HSE06 run on YCuIn5 (P4/mmm, tetragonal), neutral Cu-on-In antisite defect (12-fold site), 28-atom host supercell finished: density of states within about 0.4 eV of the Fermi energy = 0.370 states/eV per atom